PBE predicts that a Cr$_{W}$ center (site 3 of 4) in ordered WS$_{1.5}$Se$_{0.5}$ in #25 (sublattice concentration 1/8) (remark: doubtful: it includes the strain energy of another functional's geometry) has a substitution energy of 0.73 eV.
r²SCAN predicts that a neutral V$_{Al}$ center (site 1 of 6) in Al$_6$N$_5$P in #8 (36 atoms per supercell) (remark: doubtful) has a largest spin moment on one atom of 0.487 μB.
r²SCAN predicts that a (0001)-oriented slab of silicon(IV) oxide (thickness t ≈ 7 Å) has an ionization potential of 8.81 eV.
PET-MAD-S 1.6 (machine-learned potential) predicts that ordered Sn$_{0.2}$Ge$_{1.2}$Si$_{1.6}$Pb in #6 has a shear modulus (Hill average) of 29.28 GPa, a Young's modulus (Hill average) of 75.01 GPa, a highest zone-centre vibration of the computed cell of 459.9 cm⁻¹, an energy of mixing from Sn3Ge3Si4 and Pb3Ge3Si4 in the Cm structure of -1.266 meV/atom, a Poisson's ratio (Hill average) of 0.281 and a longitudinal speed of sound in a polycrystal of 4.129 km/s.